According to r²SCAN, InAl5P5Sb [Cm] has a lattice parameter a of 13.27 angstrom, a unit cell dimension b of 3.998 angstrom, a c-axis lattice parameter of 11.32 angstrom, a mass density of 3.219 g/cm3, a mean nearest-neighbour (NN) spacing of 2.401 angstrom and an angle β between the conventional lattice vectors a and c of 115.3 deg. According to HSE06, Cu2ZnCdGa2S6 [P1] (-1.2% (001) biaxial strain) has a lattice parameter a of 6.584 angstrom, a unit cell dimension b of 6.584 angstrom, a c-axis lattice parameter of 6.724 angstrom, a mass density of 4.445 g/cm3, a mean nearest-neighbour (NN) spacing of 2.294 angstrom and a shortest Cd–neighbor distance in the first coordination shell of 2.469 angstrom. According to r²SCAN, Sc3CoGa3Ge2 [P-62m] (uniaxial strain ∥ [1-100]: -0.75%) has a lattice parameter a of 6.595 angstrom, a c-axis lattice parameter of 3.945 angstrom, a mass density of 6.098 g/cm3, a mean nearest-neighbour (NN) spacing of 2.566 angstrom, a shortest Sc–neighbor distance in the first coordination shell of 2.630 angstrom and a distance from scandium to the furthest atom in its first coordination sphere of 3.147 angstrom. According to HSE06, beta-RbCrCl3 [C2/m] has a lattice parameter a of 12.41 angstrom, a unit cell dimension b of 7.111 angstrom, a c-axis lattice parameter of 6.475 angstrom, a mass density of 2.850 g/cm3, a mean nearest-neighbour (NN) spacing of 2.577 angstrom and an angle β between the conventional lattice vectors a and c of 95.93 deg.